First-principles data

compound & space group & theory & remark & mixing enthalpy (reference states: Te and Se, both in space group Cmmm) [meV atom⁻¹] \\
\hline
Te$_{5}$Se$_{3}$ & I4/mmm, tetragonal & PET-OMat-S (machine-learned potential) & doubtful: the cell and its end members may not have kept one structure & -23.80 \\